Simulation summary

Formula & Space group & Functional & Result \\
\hline
Y$_2$(CN$_2$)NCl & Cmmm, #65 & DFT (r2SCAN) & occupation n_4d per Y atom 1.4; occupied Y 4d band center relative to the valence band maximum -2.97 eV; occupation n_2p per C atom 1.9; occupied C 2p band center relative to the valence band maximum -6.21 eV; occupation n_2p per N atom 4.0; occupied N 2p band center relative to the valence band maximum -3.43 eV \\
Sr$_2$Pd$_3$GaSi$_4$ (strontium palladium gallium silicide) & P$\bar{4}$m2, #115 & DFT (r2SCAN) & occupation n_3p per Si atom 3.0; occupied Si 3p band centre relative to E$_F$ -3.14 eV \\
ScAlGe & Cmcm & DFT (r2SCAN) & occupation n_3d per Sc atom 1.9; occupied Sc 3d band centre relative to E$_F$ -2.04 eV; occupation n_3p per Al atom 2.1; occupied Al 3p band centre relative to E$_F$ -4.40 eV; occupation n_4s per Ge atom 1.3; occupied Ge 4s band centre relative to E$_F$ -8.94 eV \\
Sr-Ag-Zn-Al compound SrAgZnAl$_2$ & Imm2, #44 & DFT (r2SCAN) & occupation n_4d per Ag atom 9.8; occupied Ag 4d band centre relative to E$_F$ -5.19 eV; occupation n_3d per Zn atom 10; occupied Zn 3d band centre relative to E$_F$ -7.43 eV; occupation n_3p per Al atom 2.8; occupied Al 3p band centre relative to E$_F$ -2.47 eV \\
In14GaBi & P4/mmm & DFT (r2SCAN) & occupation n_5s per In atom 1.3; occupied In 5s band centre relative to E$_F$ -4.47 eV; occupation n_5p per In atom 1.7; occupied In 5p band centre relative to E$_F$ -3.66 eV; occupation n_4s per Ga atom 1.4; occupied Ga 4s band centre relative to E$_F$ -4.94 eV \\
La-Cu compound LaCu$_4$ & I4/mmm, #139 & DFT (r2SCAN) & occupation n_5d per La atom 2.4; occupied La 5d band centre relative to E$_F$ -2.58 eV; occupation n_4f per La atom 0.2; occupied La 4f band centre relative to E$_F$ -2.11 eV; occupation n_3d per Cu atom 9.8; occupied Cu 3d band centre relative to E$_F$ -3.10 eV \\
K$_3$Al$_2$(PO$_4$)$_3$ & Pna2$_1$, #33 & DFT (r2SCAN) & occupation n_2p per O atom 5.1; occupied O 2p band center relative to the valence band maximum -3.01 eV \\
NbCrB$_4$ (niobium chromium boride) & P6/mmm, #191 & DFT (r2SCAN) & occupation n_4d per Nb atom 4.0; occupied Nb 4d band centre relative to E$_F$ -4.25 eV; occupation n_3d per Cr atom 5.0; occupied Cr 3d band centre relative to E$_F$ -2.56 eV; occupation n_2p per B atom 2.5; occupied B 2p band centre relative to E$_F$ -5.78 eV \\
Er(SeO$_3$)Cl & Pnma, #62 & DFT (r2SCAN) & occupation n_5d per Er atom 1.2; occupied Er 5d band center relative to the valence band maximum -2.71 eV; occupation n_4p per Se atom 2.1; occupied Se 4p band center relative to the valence band maximum -4.57 eV; occupation n_3p per Cl atom 5.5; occupied Cl 3p band center relative to the valence band maximum -1.15 eV \\
Rb3Ce3NpS8 & R-3m & r2SCAN+rVV10 & occupation n_4p per Rb atom 6.0; occupied Rb 4p band center relative to the valence band maximum -11.67 eV; occupation n_5d per Ce atom 1.7; occupation n_4f per Ce atom 1.2; occupied Ce 4f band center relative to the valence band maximum -0.35 eV; occupation n_6d per Np atom 2.2 \\
KBa4Sb3O & I4/mcm & r2SCAN+rVV10 & occupation n_3p per K atom 6.0; occupied K 3p band center relative to the valence band maximum -14.37 eV; occupation n_5p per Ba atom 5.9; occupied Ba 5p band center relative to the valence band maximum -13.07 eV; occupation n_5s per Sb atom 1.8; occupied Sb 5s band center relative to the valence band maximum -7.92 eV \\
Mg-Ti-Cu-In compound MgTiCu$_4$In$_2$ & P4/mmm, #123 & DFT (r2SCAN) & occupation n_5p per In atom 3.1; occupied In 5p band centre relative to E$_F$ -3.34 eV \\
Li-Ba-Sn compound Li$_4$Ba$_3$Sn$_8$ & C2/m, #12 & DFT (r2SCAN) & occupation n_5p per Ba atom 6.0; occupied Ba 5p band centre relative to E$_F$ -14.23 eV; occupation n_5s per Sn atom 1.6; occupied Sn 5s band centre relative to E$_F$ -7.21 eV; occupation n_5p per Sn atom 3.2; occupied Sn 5p band centre relative to E$_F$ -2.30 eV \\
Zr-Pd-In compound Zr$_3$Pd$_4$In$_2$ & P$\bar{3}$m1, #164 & DFT (r2SCAN) & occupation n_4d per Zr atom 3.0; occupied Zr 4d band centre relative to E$_F$ -2.39 eV; occupation n_4d per Pd atom 9.2; occupied Pd 4d band centre relative to E$_F$ -3.57 eV; occupation n_5s per In atom 1.1; occupied In 5s band centre relative to E$_F$ -6.33 eV \\
vanadocene (C$_{10}$H$_{10}$V) & - & r2SCAN+rVV10 & occupation n_3d per V atom 3.7; occupied V 3d band center relative to the valence band maximum -0.71 eV; occupation n_2p per C atom 3.1; occupied C 2p band center relative to the valence band maximum -5.88 eV; occupation n_1s per H atom 0.7; occupied H 1s band center relative to the valence band maximum -7.35 eV \\
Y$_3$RhIr$_2$In$_2$Ge & Amm2, #38 & DFT (r2SCAN) & occupation n_4p per Ge atom 2.8; occupied Ge 4p band centre relative to E$_F$ -3.37 eV \\
Pd-Ga-Al compound Pd$_2$GaAl$_4$ & R$\bar{3}$m, #166 & DFT (r2SCAN) & occupation n_4d per Pd atom 9.3; occupied Pd 4d band centre relative to E$_F$ -4.37 eV; occupation n_4s per Ga atom 1.1; occupied Ga 4s band centre relative to E$_F$ -6.63 eV; occupation n_4p per Ga atom 2.3; occupied Ga 4p band centre relative to E$_F$ -3.04 eV \\
Nb4V2Zn3C3 & C2/c & DFT (r2SCAN) & occupation n_4d per Nb atom 4.3; occupied Nb 4d band centre relative to E$_F$ -2.92 eV; occupation n_3d per V atom 3.9; occupied V 3d band centre relative to E$_F$ -2.24 eV; occupation n_3d per Zn atom 9.9; occupied Zn 3d band centre relative to E$_F$ -6.99 eV \\
BaPdZrTe3 & P21/m & r2SCAN+rVV10 & occupation n_5s per Te atom 1.8; occupied Te 5s band centre relative to E$_F$ -11.59 eV; occupation n_5p per Te atom 4.7; occupied Te 5p band centre relative to E$_F$ -3.26 eV \\
AgMnI$_4$ (silver manganese iodide) & I$\bar{4}$, #82 & r2SCAN+U+rVV10 & occupation n_4d per Ag atom 9.8; occupied Ag 4d band centre relative to E$_F$ -3.12 eV; occupation n_3d per Mn atom 5.3; occupied Mn 3d band centre relative to E$_F$ -3.87 eV; occupation n_5p per I atom 5.4; occupied I 5p band centre relative to E$_F$ -1.81 eV \\
PdTeIBr & P$\bar{1}$, #2 & r2SCAN+rVV10 & occupation n_4d per Pd atom 9.1; occupied Pd 4d band center relative to the valence band maximum -3.03 eV; occupation n_5s per Te atom 1.9; occupied Te 5s band center relative to the valence band maximum -11.43 eV; occupation n_5p per Te atom 3.7; occupied Te 5p band center relative to the valence band maximum -3.73 eV \\
Y-Ga compound Y$_3$Ga$_4$ & Cmcm, #63 & DFT (r2SCAN) & occupation n_4d per Y atom 2.0; occupied Y 4d band centre relative to E$_F$ -1.74 eV; occupation n_4s per Ga atom 1.0; occupied Ga 4s band centre relative to E$_F$ -6.49 eV; occupation n_4p per Ga atom 2.3; occupied Ga 4p band centre relative to E$_F$ -2.45 eV \\
W(BO$_3$)$_2$ & C2/m, #12 & r2SCAN+rVV10 & occupation n_5d per W atom 3.1; occupied W 5d band center relative to the valence band maximum -5.44 eV; occupation n_2p per B atom 1.0; occupied B 2p band center relative to the valence band maximum -5.22 eV; occupation n_2p per O atom 4.9; occupied O 2p band center relative to the valence band maximum -3.54 eV \\
Cu-Au-Sn compound CuAuSn$_6$ & C2/m, #12 & DFT (r2SCAN) & occupation n_5p per Sn atom 2.5; occupied Sn 5p band centre relative to E$_F$ -2.85 eV \\